DFT results

the surface reaction TiBr2_ads → TiBr_ads + Br_ads on C54-type TiSi2(131) terminated by both Si and Ti atoms (axis convention a < b < c) was studied in rev-vdW-DF2 (remark: the saddle has no imaginary mode on a rigid slab), where its Ti-Br distance in the transition state (breaking bond) equals 3.75 Å, its net Bader charge on the adsorbate in the transition state equals -0.09 e and its zero-point correction to the forward barrier equals -0.01 eV.